First-principles data

rMS-RPBEl gives Ti₂WAl [P4/mmm] a DOS within ~0.2 eV of E_F of 0.576 states/eV per atom and a ⟨v_F⟩ of 4.062 10⁵ m/s.

GAM predicts that a HfAg(001) slab [P4/nmm] (19.6 Å thick layer) has a DOS within ~0.2 eV of E_F of 0.971 states/eV per atom.

MS-PBEl gives Ru₄Ni₃ [C2/m] a DOS within ~0.2 eV of E_F of 1.024 states/eV per atom.

PBEsol predicts that a Ca₃RhSn₃(110) slab [C2/m] (8.4 Å thick layer) has a DOS within ~0.2 eV of E_F of 0.446 states/eV per atom.